Computed values

Within HSE06, the (110) surface of Sc2RuCo (#123) (4.4 Å thick film) (remark: doubtful: it includes the strain energy of another functional's geometry) is found to have a surface energy σ of 1.7 J/m^2.